Calculated properties

ordered In1.5Al0.5PN (Amm2) was studied in r2SCAN meta-GGA, where its cell volume per atom equals 19 Å³ per atom.